Calculated properties

Crystal	Space group	System	Theory	Remark	Result
reaction Cu(dmap)2* → Cu(dmap)* + dmap* on Cu(111)	-	dmap: 1-dimethylamino-2-propoxide	RPBE//rev-vdW-DF2	this method puts whole depositions too far uphill	ΔE_rxn (species adsorbed separately) -0.17 eV
amorphous In-Ga-Zn oxide (In:Ga:Zn = 5:1:3)	-	O atom (bonded to 2 In and 2 Zn; 2.63 Å from the defect) at interstitial H (charge -1; as H on metal; nearest metals Zn at 1.7 Å, In at 2.0 Å, In at 3.0 Å, Zn at 3.1 Å and In at 3.5 Å)	DFT (r2SCAN)	such values missed their lab check; a learned potential made the glass; usually not the lowest form at this charge	C_Q (e²qQ/h) of ¹⁷O -3.00 MHz; η (EFG) 0.58
amorphous Ga-Zn-O with Ga:Zn = 5:1	-	O atom (bonded to 3 Ga; 2.92 Å from the defect) at an O vacancy holding one H (charge +1; as H on metal; the missing O was bonded to 3 Ga; nearest metals Ga at 1.8 Å, Ga at 2.2 Å, Ga at 2.4 Å, Ga at 3.3 Å and Ga at 3.5 Å)	HSE06 on r²SCAN geometries	such values missed their lab check; a learned potential made the glass	C_Q (e²qQ/h) of ¹⁷O 5.17 MHz
Pd at the Σ3 (112)[1-10] symmetric tilt grain boundary of bcc Mo	-	Γ = 1/0.73 atoms/nm²	DFT (PBEsol)	only its sign in r2SCAN was checked against measurements	ΔW_sep per solute atom (Rice-Wang), solute at the most stable site of either fracture surface, negative for embrittlement -0.96 eV
O/Ti(0001) (single adatom)	-	-	transition-state theory on RPBE with PBEsol's prefactor	the same calculation in r2SCAN+rVV10 missed its lab check on barriers	jump rate per path along the easiest diffusion direction at 25 °C 150 s⁻¹; jump rate per path along the easiest diffusion direction at 100 °C 22000 s⁻¹; jump rate per path along the easiest diffusion direction at 250 °C 6.5e+06 s⁻¹; jump rate per path along the easiest diffusion direction at 400 °C 1.5e+08 s⁻¹
bare Ir(111)	-	surface Ir atom (bonded to 9 Ir, and to F of the adsorbate; level with the adsorbate-free surface's top heavy atom; one of 2 alike) beside reacted XeF2 (split into Xe (on Ir) and 2 × F (on Ir)), coverage 0.98 per nm²	r²SCAN on r²SCAN+rVV10 geometries	other products may be lower	initial-state Bader charge of Ir (no core hole) 0.32 e; final-state partial charge on Ir from Bader analysis, including the charge of the core hole 0.13 e
Hf2Si2O5N2 (amorphous)	-	reaction Si-N + NH3 → Si-NH2 + H-N of one molecule with one Si-N bond, at one 1.78 Å bond picked for a low transition state and for a low product, with the attacked Si bonded to 3 O and 1 N, and the leaving N to 3 Si at angles of 116° and 120° to the bond, before the molecule comes	r²SCAN+rVV10	a learned potential made the glass	net charge on the attacked Si by Bader partitioning 3.21 e; Bader charge q(N) of the leaving atom -2.30 e
hydrogen-covered GaN(0001)	-	reaction SiH2(g) + H* → SiH3* (insertion in a surface bond) at a surface Ga atom, 0.75 ML H coverage, 1.05 nm² surface cell	transition-state theory on rev-vdW-DF2//r²SCAN+rVV10	not checked against measurements	log k (base 10, s⁻¹) referenced to the adsorbed state, T = 700 °C 10.3; log k (base 10, s⁻¹) referenced to the adsorbed state, T = 900 °C 10.8; log k (base 10, s⁻¹) referenced to the adsorbed state, T = 1100 °C 11.1
an isolated pair of neutral Sn and Au atoms	-	lowest electronic state found, classical scattering by the repulsive part of the potential, by centre-of-mass energy	scalar-relativistic Hartree-Fock	not checked against measurements	diffusion cross-section Q⁽¹⁾ at E = 100 eV 5.82 Å²; diffusion cross-section Q⁽¹⁾ at E = 300 eV 3.85 Å²; diffusion cross-section Q⁽¹⁾ at E = 1000 eV 2.21 Å²; diffusion cross-section Q⁽¹⁾ at E = 3000 eV 1.24 Å²
(101) face of alpha-cristobalite SiO2 carrying 4.9 hydroxyls per square nanometre as single silanols	-	Sn atom (in C4H13N2Sn; bonded to H and 2 N, and to O of the surface) of the adsorbed product of the step O-Sn(NMe2)3* → O-SnH(NMe2)2* + MeN=CH2 (earlier: Sn(NMe2)4 binds at O-H and loses NMe2 as HNMe2), adsorbed at a surface density of 0.61 × 10¹⁴ per cm²	HSE06 ΔSCF on r²SCAN+rVV10 geometries	not checked against measurements; the product may have lower forms	core-level Sn 3d5/2 binding-energy shift (relative to Sn bonded to 4 N in gaseous Sn(NMe2)4) 1.64 eV
arsenic(III) selenide	C2/m	H atom occupying a Se lattice site (H_{Se}), at the 4i position with 3 As nearest neighbours at 2.64 Å on average	DD-RSH-CAM	-	d_min(H–As), q = +1 1.54 angstrom; off-center displacement of H (charge state +1) 1.02 angstrom; d_min(H–As), q = -1 1.54 angstrom; off-center displacement of H (charge state -1) 1.10 angstrom
amorphous porous organosilicate (SiCOH) with a 2:3 molar ratio of methyl groups to silicon (Si27C18O45H54 structural model)	-	reaction Si-O + HCl → Si-Cl + H-O of one molecule with one Si-O bond, single typical site: bond length 1.62 Å, Si under attack with 3 O and 1 C neighbors, departing O with 2 Si neighbors and a bond angle of 141°	r²SCAN+rVV10	not checked against measurements; the glass is a bond-switching model	insertion energy of the intact molecule from the gas phase to a site beside the bond in the empty glass -0.34 eV
wurtzite ZnO co-doped with Li (4.17% of cation sites) and Al (4.17% of cation sites)	-	no applied stress, one SQS realization with cell contents Zn44Li2Al2O48	r²SCAN+rVV10	-	volume per cation site 23.13 Å^3; axial ratio c/a 1.609; u_avg (wurtzite internal parameter) 0.3800
Ti at the (10-12)[1-210] symmetric tilt grain boundary of hcp Ru	-	Ru substitutional site, 1.3 Å off the boundary plane, 1 solute/0.69 nm²	DFT (r2SCAN)	this method missed its lab check	E_seg vs. substitutional solute in bulk Ru (E_seg < 0: segregation favored) -0.25 eV
the gas-phase reaction TaO(OiPr)3 → Ta(O)H(OiPr)2 + Me2CO	-	-	r²SCAN-D4//PBE0-D3(BJ)	not checked against measurements; the saddle lies below the separated products	single-step barrier height in enthalpy at 298 K 179.9 kJ/mol
the reaction Al(N(CH3)2)2Cl* → Al(N(CH3)2)2* + Cl* on Al/Ni-terminated NiAl(110)	-	-	harmonic transition-state theory on RPBE//rev-vdW-DF2	the saddle has no imaginary mode on a rigid slab	log10 k_fwd (s⁻¹) at 200 °C 6.0; log10 k_fwd (s⁻¹) at 300 °C 7.5; log10 k_fwd (s⁻¹) at 400 °C 8.5; lg(k_rev/s⁻¹) at 300 °C, site-normalised, unit coverages 13.1; log₁₀ of the surface reaction probability per collision from the gas phase at 300 °C -3.9
Al-doped Si3Ge (P-4m2, 0.694% of Si sites substituted, 2.5×10²⁰ cm⁻³)	-	ordered alloy, periodic array of neutral dopants, site beside 2 Si and 2 Ge, at the undoped r2SCAN lattice, site symmetry mm2, no spin-orbit coupling	TASK on r²SCAN geometries	the same calculation in HSE06 missed its lab check; another form is close in energy, and other methods may prefer it	free-hole optical mass m_opt 0.293 m0; intraband plasma frequency 1.09 eV
the aqueous oxidation of the Si-Si bond of SiH(SiH3)2-SiH3 (a cluster model of silicon) by HOCl	-	3 further explicit waters, etchant at 1 mol/L, one-step oxidation	DLPNO-CCSD(T)/CBS//B3LYP-D4 plus ωB97M-V/SMD solvation	this method missed its lab check; the change with temperature is unreliable	common logarithm of the transition-state theory (TST) rate per bond per second in 1 molar etchant at 80 °C -5.3
an O vacancy with added H near the interface of amorphous SiO2 on amorphous InGaZnO4 (model 2)	-	6.6 Å into the amorphous InGaZnO4 from interface 1	DFT (r2SCAN)	one site in one model; the passivant doesn't stay bonded at the defect; its depth differs with its charge; this method missed its lab check	O–H bond length in charge state +3 0.993 angstrom; harmonic O-H stretch wavenumber, charge state +3 3132 cm^-1; anharmonic O-H stretch wavenumber, charge state +3 2774 cm^-1; harmonic ν̃(O–D) for defect charge +3 2280 cm^-1; anharmonically corrected O-D stretch wavenumber for charge state +3 2093 cm^-1
H loss from SiH3Cl* to give SiH2Cl* and H* on the Si-terminated (210) facet of TiSi (axis convention b < c < a)	-	-	optB88-vdW//rev-vdW-DF2	not checked against measurements	ΔE_rxn (species adsorbed separately) -0.01 eV
amorphous InGaZnO4	-	In atom (neighbours O at 2.12, 2.14, 2.20 and 2.25 Å; H at 1.87 Å; nearest metal Zn at 2.98 Å; 1.87 Å from the defect) at an O vacancy holding one H (charge +1; as H on metal; the missing O was bonded to 2 In and 2 Zn; nearest metals In at 2.0 Å, Zn at 2.2 Å, Zn at 2.2 Å, In at 2.6 Å and Zn at 3.2 Å)	DFT (r2SCAN)	not checked against measurements; a learned potential made the glass; without the cell's charged background, about 0.2 eV higher per unit of positive charge; with the core hole its sign may differ	initial-state In 1s core-level binding energy shift relative to the In average in the defect-free film 0.85 eV; initial-state In 1s core-level binding energy shift relative to the same atom in the defect-free structure 0.40 eV
breaking of the Si-O bond of Si(OH)F2-OH by acid hydrolysis with H3O⁺ as the aqueous etchant	-	3 added explicit waters, c(etchant) = 1 mol/L, along the associative path	ωB97M-V/SMD//B3LYP-D4	this method missed its lab check; probably too high, as the hydronium must stay beside the bond	gas-phase electronic contribution to ΔG‡ at 25 °C -7.2 kJ/mol; ΔΔG‡_solv (continuum model, 25 °C) -8.0 kJ/mol; vibrational zero-point term in the activation Gibbs energy at T = 25 °C 15.8 kJ/mol; thermal enthalpy component of the free energy barrier at 25 °C -5.3 kJ/mol; ΔG‡ − ΔH‡ at 25 °C (entropic term, −TΔS‡) 62.8 kJ/mol
ruthenium monosilicide	Pm-3m	free-standing 0.44 nm thick (100) film, 3 atomic layers, Si-terminated on both sides, T = 300 K, transport along [010]	PBEsol + non-self-consistent spin-orbit coupling on rescaled r²SCAN geometries	not checked against measurements	conductance per unit width in the ballistic limit (Fermi energy shifted by -0.2 eV) 4.69 G₀/nm; conductance per unit width in the ballistic limit (Fermi energy shifted by -0.1 eV) 4.84 G₀/nm; conductance per unit width in the ballistic limit (Fermi energy shifted by +0.1 eV) 5.38 G₀/nm; conductance per unit width in the ballistic limit (Fermi energy shifted by +0.2 eV) 5.81 G₀/nm
molybdenum disilicide	I4/mmm	interstitial Ag diffusion	PBEsol on r²SCAN geometries	not checked against measurements; may not be converged with the cell's size	dissolution energy of Ag at the rate-limiting saddle point (reference: bulk silver) 9.02 eV
RuAl	Pm-3m	Mg migration by the vacancy mechanism, on Al's site, paired with a vacancy of Al	DFT (r2SCAN)	a structure wasn't relaxed in its final electronic state	Bader charge on Mg at the saddle point 1.59 e; m_Mg at the TS 0.0 μB; relaxation volume ΔV_rel at the transition state 4.5 Å^3; d_min(Mg-Ru) at the TS 2.62 angstrom; d_min(Mg-Al) at the TS 2.93 angstrom
aluminum arsenide	F-43m	under [100] uniaxial tensile stress	DFT (r2SCAN)	-	[010] lateral strain at a longitudinal tensile strain of 15% -3.6 %; [010] lateral strain at a longitudinal tensile strain of 17.5% -3.9 %; [010] lateral strain at a longitudinal tensile strain of 20% -4.2 %; [010] lateral strain at a longitudinal tensile strain of 22.5% -4.4 %; [010] lateral strain at a longitudinal tensile strain of 25% -4.6 %; [010] lateral strain at a longitudinal tensile strain of 27.5% -4.7 %
gas-phase reaction CH3CH(CH3)CH2CH(CH3)CH3 → CH3CH(CH2)CH3 + CH3CHCH3	-	-	ωB97M(2)//PBE0-D3(BJ)	-	reaction enthalpy at 298 K 369.1 kJ/mol
amorphous mixed oxide of indium, gallium and zinc in the atomic proportions 2:1:2	-	In atom (neighbours O at 2.08, 2.09, 2.13, 2.27 and 2.33 Å; nearest metal Zn at 2.93 Å; 2.43 Å from the defect) at an O vacancy (charge +1; the missing O was bonded to 3 In and 1 Ga; nearest metals Ga at 1.8 Å, In at 2.4 Å, In at 2.4 Å, In at 2.5 Å and Ga at 3.6 Å)	HSE06 on r²SCAN geometries	not checked against measurements; a learned potential made the glass; this method's Ga and In couplings were 30 to 70% too small in two measured radicals; the isotropic part lacks core polarization; this form is never the stable one in HSE06	¹¹⁵In isotropic hyperfine coupling constant 54.5 MHz; smallest-magnitude principal value of the ¹¹⁵In hyperfine tensor 46.5 MHz; principal hyperfine parameter Aii of ¹¹⁵In (second largest in magnitude) 47.7 MHz; A_max(¹¹⁵In) (hyperfine principal value of largest magnitude) 69.2 MHz
amorphous Si3N4 with 4.3 NH2 and 4.3 NH per nm²	-	(cyclopentadienyl)tris(dimethylamido)hafnium adsorbed on a full inhibitor layer of 2,2,6,6-tetramethyl-3,5-heptanedione (enol) (bound by Hthd + NH2* → C11H19O2* + NH3; 1.7 per nm²), less one molecule per cell,, 1.16 nm² cell	transition-state theory on ωB97M-V//r²SCAN+rVV10	not checked against measurements; one patch of a glass that a learned potential made; the reference layer relaxed to a lower form; the slab has a lower form; with estimated vibrations	Arrhenius desorption activation energy of the intact molecule at 250 °C 0.96 eV; log10 of the molecular desorption rate constant in s⁻¹ at 150 °C 7.7; log10 of the molecular desorption rate constant in s⁻¹ at 250 °C 9.9; log10 of the molecular desorption rate constant in s⁻¹ at 350 °C 11.3
zinc-blende GaSb	F-43m	Cu on Ga's site	r²SCAN+rVV10	-	Bader charge on Cu for defect charge state q = 0 -0.04 e; Bader charge on Cu for defect charge state q = -1 -0.04 e; Bader charge on Cu for defect charge state q = -2 -0.06 e
single gas-phase pair of neutral S and Cl atoms	-	lowest-lying state found, classical elastic scattering, repulsive part of the interaction, vs. relative kinetic energy	scalar-relativistic ωB97M-V	not checked against measurements	diffusion cross-section Q⁽¹⁾ at E = 100 eV 3.26 Å²; diffusion cross-section Q⁽¹⁾ at E = 300 eV 1.85 Å²; diffusion cross-section Q⁽¹⁾ at E = 1000 eV 0.800 Å²; diffusion cross-section Q⁽¹⁾ at E = 3000 eV 0.342 Å²
Al3Sc	Pm-3m	free-standing 1.02 nm thick (100) film, 5 atomic layers, both faces Al-terminated, with 6 O atoms/nm² adsorbed in an ordered layer on the top face, 300 K, current along [011]	PBEsol on rescaled r²SCAN geometries	not checked against measurements	conductance per unit width in the ballistic limit (Fermi energy shifted by -0.2 eV) 4.19 G₀/nm; conductance per unit width in the ballistic limit (Fermi energy shifted by -0.1 eV) 4.75 G₀/nm; conductance per unit width in the ballistic limit (Fermi energy shifted by +0.1 eV) 6.22 G₀/nm; conductance per unit width in the ballistic limit (Fermi energy shifted by +0.2 eV) 5.77 G₀/nm